Relaxed structures from a DFT study of the reaction InMe3 → InMe2* + Me* (dissociative adsorption) on bare InP(110)

They can include metastable forms and reference structures, such as a clean host or a free molecule. Learned potentials proposed many of the starting structures, and made any amorphous part.

A slab (C3H9In31P30), relaxed in r2SCAN+rVV10 with the first 24 atoms held:
73
Lattice="12.4857 0 0 0 11.7716 0 0 0 27.5" pbc="T T F"
P 2.082 1.655 6
P 6.243 1.657 6.001
P 10.404 1.655 6
P 2.081 7.543 6.002
P 6.243 7.545 6.001
P 10.405 7.543 6.002
In 0 0.414 6.651
In 4.163 0.413 6.651
In 8.323 0.413 6.651
In 0 6.3 6.651
In 4.162 6.301 6.651
In 8.323 6.301 6.651
In 2.083 2.927 8.23
In 6.243 2.928 8.231
In 10.403 2.927 8.23
In 2.08 8.813 8.234
In 6.243 8.815 8.232
In 10.406 8.813 8.234
P 0 4.403 8.308
P 4.162 4.407 8.311
P 8.323 4.407 8.311
P 0 10.293 8.313
P 4.161 10.292 8.313
P 8.325 10.292 8.313
In 0.009 0.014 10.386
In 4.162 0.006 10.395
In 8.314 0.013 10.386
P 2.086 1.513 10.395
P 6.239 1.513 10.395
P 10.404 1.501 10.388
In 0.002 5.898 10.387
In 4.162 5.885 10.399
In 8.322 5.902 10.391
P 2.086 7.388 10.389
P 6.237 7.39 10.388
P 10.406 7.392 10.383
P 0.003 10.26 12.437
P 8.321 10.259 12.438
In 2.066 2.945 12.544
In 6.258 2.945 12.544
In 10.405 2.981 12.492
P 0.004 4.443 12.473
P 4.162 4.409 12.495
P 8.32 4.444 12.474
P 4.162 10.28 12.466
In 2.086 8.78 12.561
In 6.238 8.781 12.561
In 10.405 8.771 12.561
In 0.092 0.34 14.107
In 8.231 0.34 14.107
In 4.162 0.402 14.117
In 4.162 6.305 14.165
In 0.01 6.229 14.305
In 8.314 6.229 14.306
P 10.405 1.511 14.634
P 2.091 1.661 14.79
P 6.232 1.661 14.789
P 2.092 7.555 14.804
P 6.232 7.556 14.804
P 10.405 7.561 14.775
H 8.543 4.106 15.325
H 12.266 4.106 15.324
C 8.678 4.364 16.381
C 12.132 4.363 16.38
H 9.069 5.37 16.557
H 11.741 5.37 16.557
In 10.405 3.038 16.878
H 0.585 4.211 16.908
H 7.739 4.211 16.909
H 9.523 0.972 18.436
H 11.297 0.985 18.447
C 10.405 1.609 18.5
H 10.395 2.125 19.46

A slab (C3H9In31P30), relaxed in r2SCAN+rVV10 with the first 24 atoms held:
73
Lattice="12.4857 0 0 0 11.7716 0 0 0 27.5" pbc="T T F"
P 2.082 1.655 6
P 6.243 1.657 6.001
P 10.404 1.655 6
P 2.081 7.543 6.002
P 6.243 7.545 6.001
P 10.405 7.543 6.002
In 0 0.414 6.651
In 4.163 0.413 6.651
In 8.323 0.413 6.651
In 0 6.3 6.651
In 4.162 6.301 6.651
In 8.323 6.301 6.651
In 2.083 2.927 8.23
In 6.243 2.928 8.231
In 10.403 2.927 8.23
In 2.08 8.813 8.234
In 6.243 8.815 8.232
In 10.406 8.813 8.234
P 0 4.403 8.308
P 4.162 4.407 8.311
P 8.323 4.407 8.311
P 0 10.293 8.313
P 4.161 10.292 8.313
P 8.325 10.292 8.313
In 0.001 0.012 10.397
In 4.165 0.014 10.393
P 2.082 1.506 10.38
P 6.249 1.503 10.388
P 10.399 1.5 10.386
In 4.174 5.898 10.385
In 8.325 5.891 10.394
In 12.475 5.9 10.378
P 2.082 7.385 10.391
P 6.249 7.398 10.394
P 10.4 7.401 10.398
In 8.322 11.77 10.401
P 4.168 4.372 12.437
P 12.481 4.372 12.422
P 8.316 4.391 12.463
In 6.22 8.836 12.538
In 10.418 8.832 12.549
In 2.095 8.871 12.488
P 0.002 10.326 12.491
P 4.171 10.344 12.477
P 8.323 10.294 12.497
In 2.084 2.887 12.556
In 6.243 2.882 12.568
In 10.396 2.899 12.552
In 4.253 6.22 14.11
In 12.38 6.216 14.094
In 8.32 6.282 14.113
In 8.329 0.42 14.168
In 0.01 0.385 14.271
In 4.183 0.313 14.372
P 2.07 7.382 14.625
P 2.091 1.7 14.774
P 6.264 1.67 14.816
P 10.401 1.674 14.797
P 6.252 7.544 14.784
P 10.389 7.539 14.791
H 3.01 10.404 15.268
H 0.018 9.954 15.452
H 4.588 9.83 16.029
C 3.628 10.321 16.161
C 0.282 10.169 16.494
H 0.658 11.188 16.634
H 3.594 11.166 16.845
In 2.021 8.858 16.879
H 11.877 10.023 17.103
H 3.393 7.037 18.371
C 2.419 7.505 18.513
H 1.654 6.73 18.551
H 2.421 8.045 19.459

A slab (C3H9In31P30), relaxed in r2SCAN+rVV10 with the first 24 atoms held:
73
Lattice="12.4857 0 0 0 11.7716 0 0 0 27.5" pbc="T T F"
P 2.082 1.655 6
P 6.243 1.657 6.001
P 10.404 1.655 6
P 2.081 7.543 6.002
P 6.243 7.545 6.001
P 10.405 7.543 6.002
In 0 0.414 6.651
In 4.163 0.413 6.651
In 8.323 0.413 6.651
In 0 6.3 6.651
In 4.162 6.301 6.651
In 8.323 6.301 6.651
In 2.083 2.927 8.23
In 6.243 2.928 8.231
In 10.403 2.927 8.23
In 2.08 8.813 8.234
In 6.243 8.815 8.232
In 10.406 8.813 8.234
P 0 4.403 8.308
P 4.162 4.407 8.311
P 8.323 4.407 8.311
P 0 10.293 8.313
P 4.161 10.292 8.313
P 8.325 10.292 8.313
In 0.011 0.026 10.374
In 4.161 0.012 10.391
In 8.309 0.02 10.378
P 2.086 1.525 10.402
P 6.236 1.52 10.4
P 10.402 1.505 10.39
In 0 5.887 10.4
In 4.167 5.876 10.405
In 8.32 5.889 10.406
P 2.089 7.375 10.382
P 6.237 7.381 10.379
P 10.405 7.383 10.378
P 8.312 10.247 12.415
P 12.484 10.238 12.393
P 4.178 10.275 12.45
In 6.287 2.967 12.541
In 10.369 3.017 12.467
P 4.172 4.415 12.514
P 12.484 4.438 12.517
P 8.313 4.499 12.516
In 2.098 8.79 12.535
In 2.079 2.955 12.554
In 6.246 8.745 12.562
In 10.384 8.754 12.559
In 0.146 0.296 14.059
In 8.202 0.3 14.1
In 4.177 0.384 14.107
In 4.167 6.33 14.177
In 12.448 6.343 14.212
P 10.423 1.437 14.557
In 8.286 6.127 14.562
P 2.104 1.638 14.79
P 6.238 1.654 14.788
P 2.076 7.57 14.785
P 6.221 7.587 14.814
P 10.38 7.606 14.789
H 9.542 4.186 15.449
H 0.21 3.97 15.742
C 8.733 4.55 16.09
H 7.928 3.829 16.212
C 12.204 4.124 16.705
In 10.538 2.739 16.823
H 11.795 5.136 16.781
H 9.066 5.027 17.01
H 0.46 3.984 17.49
H 8.447 1.448 17.93
C 9.449 1.639 18.313
H 9.943 0.688 18.507
H 9.378 2.203 19.242

A slab (C3H9In31P30), relaxed in r2SCAN+rVV10 with the first 24 atoms held:
73
Lattice="12.4857 0 0 0 11.7716 0 0 0 27.5" pbc="T T F"
P 2.082 1.655 6
P 6.243 1.657 6.001
P 10.404 1.655 6
P 2.081 7.544 6.002
P 6.243 7.545 6.001
P 10.405 7.544 6.002
In 0 0.414 6.65
In 4.163 0.413 6.651
In 8.323 0.413 6.651
In 0 6.3 6.651
In 4.162 6.301 6.651
In 8.323 6.301 6.651
In 2.083 2.927 8.23
In 6.243 2.928 8.231
In 10.403 2.927 8.23
In 2.08 8.813 8.234
In 6.243 8.815 8.232
In 10.406 8.813 8.234
P 0 4.403 8.308
P 4.162 4.407 8.311
P 8.323 4.407 8.311
P 0 10.294 8.313
P 4.161 10.292 8.313
P 8.325 10.292 8.313
In 4.165 0.004 10.409
In 12.484 0.009 10.401
P 2.082 1.501 10.379
P 6.249 1.495 10.377
P 10.394 1.494 10.383
In 4.175 5.906 10.377
In 8.323 5.897 10.391
In 12.476 5.904 10.372
P 2.081 7.389 10.389
P 6.249 7.405 10.399
P 10.401 7.405 10.402
In 8.319 11.762 10.406
P 0.008 4.347 12.395
P 4.175 4.36 12.413
In 10.386 2.907 12.537
P 8.306 4.392 12.452
In 10.405 8.842 12.549
In 2.114 8.909 12.46
In 6.198 8.855 12.539
P 8.313 10.302 12.516
P 12.483 10.325 12.511
P 4.171 10.385 12.519
In 2.109 2.86 12.568
In 6.239 2.856 12.562
In 4.297 6.183 14.096
In 12.336 6.181 14.054
In 8.307 6.275 14.108
In 8.31 0.448 14.179
In 0.032 0.456 14.208
P 2.069 7.319 14.542
In 4.192 0.205 14.594
P 2.108 1.702 14.793
P 6.251 1.695 14.808
P 10.406 1.683 14.786
P 6.248 7.547 14.793
P 10.384 7.527 14.789
H 3.516 9.655 15.523
H 12.291 9.878 15.71
C 3.921 10.434 16.181
C 0.342 10.074 16.641
H 0.792 11.07 16.641
H 4.817 10.066 16.676
In 1.941 8.618 16.795
H 3.21 10.861 16.889
H 12.118 10.01 17.465
H 3.99 7.348 17.992
C 2.964 7.509 18.323
H 2.48 6.543 18.465
H 2.97 8.051 19.267

A slab (C3H9In31P30), relaxed in r2SCAN+rVV10 with the first 24 atoms held:
73
Lattice="12.4857 0 0 0 11.7716 0 0 0 27.5" pbc="T T F"
P 2.082 1.655 6
P 6.243 1.657 6.001
P 10.404 1.655 6
P 2.081 7.543 6.002
P 6.243 7.545 6.001
P 10.405 7.543 6.002
In 0 0.414 6.651
In 4.163 0.413 6.651
In 8.323 0.413 6.651
In 0 6.3 6.651
In 4.162 6.301 6.651
In 8.323 6.301 6.651
In 2.083 2.927 8.23
In 6.243 2.928 8.231
In 10.403 2.927 8.23
In 2.08 8.813 8.234
In 6.243 8.815 8.232
In 10.406 8.813 8.234
P 0 4.403 8.308
P 4.162 4.407 8.311
P 8.323 4.407 8.311
P 0 10.293 8.313
P 4.161 10.292 8.313
P 8.325 10.292 8.313
In 0.005 5.917 10.343
In 0.001 0.024 10.388
P 2.107 1.486 10.371
P 6.243 1.522 10.41
P 10.376 1.483 10.367
In 4.169 5.891 10.425
In 8.31 5.905 10.395
P 2.085 7.4 10.396
P 6.238 7.403 10.388
P 10.403 7.396 10.398
In 4.181 11.762 10.401
In 8.301 11.758 10.404
P 0.013 4.225 12.266
In 2.201 2.913 12.51
In 10.335 2.897 12.508
P 4.164 4.522 12.548
P 8.314 4.455 12.5
In 2.056 8.833 12.54
In 10.435 8.862 12.52
P 0.005 10.35 12.485
P 4.16 10.277 12.498
P 8.301 10.261 12.488
In 6.198 2.986 12.554
In 6.211 8.746 12.588
In 0.011 6.049 13.885
In 4.168 0.425 14.134
In 8.31 0.417 14.109
In 12.481 0.472 14.175
In 8.251 6.311 14.226
P 1.986 7.384 14.649
In 4.23 5.919 14.75
P 10.53 7.403 14.669
P 2.103 1.701 14.762
P 6.247 1.669 14.769
P 10.369 1.701 14.761
P 6.214 7.58 14.842
H 11.592 10.548 15.813
H 0.919 10.687 15.941
In 0.137 8.164 16.416
C 12.483 10.331 16.408
H 4.861 3.952 16.543
H 3.1 4.177 16.529
C 4.06 4.692 16.529
H 4.137 5.333 17.407
H 12.375 10.798 17.386
H 12.381 5.668 17.469
C 0.025 6.642 17.94
H 0.949 6.633 18.517
H 11.669 6.831 18.605

A slab (C3H9In31P30), relaxed in r2SCAN+rVV10 with the first 24 atoms held:
73
Lattice="12.4857 0 0 0 11.7716 0 0 0 27.5" pbc="T T F"
P 2.082 1.655 6
P 6.243 1.657 6.001
P 10.404 1.655 6
P 2.081 7.543 6.002
P 6.243 7.545 6.001
P 10.405 7.543 6.002
In 0 0.414 6.651
In 4.163 0.413 6.651
In 8.323 0.413 6.651
In 0 6.3 6.651
In 4.162 6.301 6.651
In 8.323 6.301 6.651
In 2.083 2.927 8.23
In 6.243 2.928 8.231
In 10.403 2.927 8.23
In 2.08 8.813 8.234
In 6.243 8.815 8.232
In 10.406 8.813 8.234
P 0 4.403 8.308
P 4.162 4.407 8.311
P 8.323 4.407 8.311
P 0 10.293 8.313
P 4.161 10.292 8.313
P 8.325 10.292 8.313
In 0.005 5.917 10.343
In 0.002 0.023 10.388
P 2.107 1.486 10.371
P 6.243 1.522 10.41
P 10.377 1.482 10.366
In 4.169 5.891 10.424
In 8.309 5.905 10.395
P 2.085 7.4 10.396
P 6.238 7.403 10.388
P 10.402 7.397 10.399
In 4.181 11.762 10.401
In 8.301 11.758 10.404
P 0.012 4.225 12.265
In 2.201 2.914 12.51
In 10.334 2.896 12.507
P 4.163 4.523 12.548
P 8.313 4.454 12.499
In 2.057 8.831 12.541
In 10.435 8.862 12.521
P 0.006 10.349 12.485
P 4.159 10.275 12.497
P 8.302 10.263 12.49
In 6.196 2.987 12.554
In 6.213 8.747 12.587
In 0.011 6.046 13.886
In 4.167 0.424 14.132
In 8.305 0.421 14.111
In 12.478 0.471 14.176
In 8.251 6.311 14.224
P 1.989 7.378 14.649
P 10.532 7.402 14.67
P 2.1 1.699 14.76
P 6.242 1.674 14.772
P 10.366 1.701 14.761
In 4.235 5.914 14.755
P 6.215 7.581 14.84
H 11.595 10.547 15.806
H 0.925 10.681 15.922
H 3.968 3.634 16.255
In 0.141 8.165 16.415
C 0.004 10.332 16.397
C 4.1 4.678 16.535
H 5.014 4.786 17.117
H 3.246 5 17.132
H 12.39 10.805 17.373
H 12.315 5.696 17.52
C 0.043 6.668 17.965
H 1.002 6.617 18.48
H 11.746 6.912 18.682

A slab (C3H9In31P30), relaxed in r2SCAN+rVV10 with the first 24 atoms held:
73
Lattice="12.4857 0 0 0 11.7716 0 0 0 27.5" pbc="T T F"
P 2.082 1.655 6
P 6.243 1.657 6.001
P 10.404 1.655 6
P 2.081 7.543 6.002
P 6.243 7.545 6.001
P 10.405 7.543 6.002
In 0 0.414 6.651
In 4.163 0.413 6.651
In 8.323 0.413 6.651
In 0 6.3 6.651
In 4.162 6.301 6.651
In 8.323 6.301 6.651
In 2.083 2.927 8.23
In 6.243 2.928 8.231
In 10.403 2.927 8.23
In 2.08 8.813 8.234
In 6.243 8.815 8.232
In 10.406 8.813 8.234
P 0 4.403 8.308
P 4.162 4.407 8.311
P 8.323 4.407 8.311
P 0 10.293 8.313
P 4.161 10.292 8.313
P 8.325 10.292 8.313
P 2.085 7.342 10.341
In -0.001 0.025 10.385
In 4.167 0.025 10.385
In 8.321 0.01 10.392
P 2.081 1.522 10.403
P 6.248 1.517 10.392
P 10.4 1.516 10.394
In 4.185 5.864 10.427
In 8.318 5.888 10.399
In 12.469 5.875 10.394
P 6.242 7.386 10.379
P 10.401 7.385 10.391
In 2.108 8.817 12.401
P 0.004 10.277 12.447
In 6.209 2.947 12.545
In 10.393 2.938 12.55
P 0.013 4.397 12.487
P 8.314 4.417 12.49
P 4.168 4.466 12.532
In 10.386 8.829 12.527
P 4.177 10.291 12.456
P 8.29 10.273 12.454
In 2.136 2.939 12.572
In 6.215 8.746 12.563
In 4.181 0.397 14.144
In 8.316 0.396 14.106
In 12.463 0.399 14.111
In 12.366 6.301 14.117
In 8.284 6.317 14.153
P 2.127 7.373 14.535
In 4.335 5.882 14.69
P 2.072 1.607 14.778
P 10.393 1.643 14.766
P 6.253 1.651 14.77
P 6.242 7.568 14.803
P 10.362 7.582 14.791
H 4.711 9.977 15.91
H 11.774 10.025 15.891
In 1.996 9.443 15.982
H 3.125 4.106 16.39
C 4.059 4.663 16.464
H 4.886 3.958 16.553
C 0.071 10.188 16.634
C 3.924 10.182 16.639
H 0.128 11.238 16.927
H 3.882 11.243 16.896
H 4.035 5.308 17.343
H 4.196 9.631 17.543
H 12.268 9.606 17.514

A slab (C3H9In31P30), relaxed in r2SCAN+rVV10 with the first 24 atoms held:
73
Lattice="12.4857 0 0 0 11.7716 0 0 0 27.5" pbc="T T F"
P 2.082 1.655 6
P 6.243 1.657 6.001
P 10.404 1.655 6
P 2.081 7.544 6.002
P 6.243 7.545 6.001
P 10.405 7.544 6.002
In 0 0.414 6.65
In 4.163 0.413 6.651
In 8.323 0.413 6.651
In 0 6.3 6.651
In 4.162 6.301 6.651
In 8.323 6.301 6.651
In 2.083 2.927 8.23
In 6.243 2.928 8.231
In 10.403 2.927 8.23
In 2.08 8.813 8.234
In 6.243 8.815 8.232
In 10.406 8.813 8.234
P 0 4.403 8.308
P 4.162 4.407 8.311
P 8.323 4.407 8.311
P 0 10.294 8.313
P 4.161 10.292 8.313
P 8.325 10.292 8.313
P 2.085 7.341 10.341
In -0.001 0.027 10.385
In 4.167 0.025 10.385
In 8.321 0.01 10.391
P 2.082 1.522 10.403
P 6.248 1.518 10.392
P 10.399 1.516 10.393
In 4.186 5.863 10.428
In 8.318 5.887 10.398
In 12.47 5.875 10.394
P 6.242 7.386 10.379
P 10.402 7.385 10.391
In 2.106 8.818 12.4
P 0.003 10.278 12.447
In 6.209 2.947 12.545
In 10.393 2.937 12.549
P 0.013 4.395 12.486
P 8.314 4.416 12.49
P 4.169 4.468 12.535
In 10.386 8.83 12.526
P 4.176 10.29 12.454
P 8.29 10.274 12.453
In 2.137 2.938 12.573
In 6.215 8.746 12.562
In 4.182 0.396 14.143
In 8.316 0.396 14.105
In 12.465 0.4 14.112
In 12.364 6.299 14.114
In 8.284 6.318 14.151
P 2.124 7.373 14.532
In 4.333 5.887 14.692
P 2.074 1.606 14.781
P 10.393 1.643 14.766
P 6.253 1.651 14.771
P 6.243 7.569 14.802
P 10.362 7.583 14.79
H 4.705 9.964 15.909
H 11.767 10.02 15.902
In 1.99 9.437 15.984
H 3.117 4.131 16.408
C 4.053 4.685 16.476
H 4.878 3.978 16.571
C 0.068 10.183 16.641
C 3.922 10.165 16.643
H 0.126 11.233 16.933
H 3.884 11.223 16.909
H 4.033 5.339 17.349
H 4.196 9.603 17.54
H 12.269 9.603 17.523
